| compound | space group | case | method | remark | result |
|---|---|---|---|---|---|
| TiPtAuCu | I-4m2, no. 119 | neutral Cu_Ti defect, 32-atom host supercell | SG4 | - | density of electronic states g(E) within roughly 0.4 eV on either side of the Fermi level 0.585 states/eV per atom |
| delafossite CuInO2 | R-3m | Mn substituting for In, 1 in 7 | DFT-HSE06 | doubtful | calculated largest energy gap near the Fermi level 1.340 eV |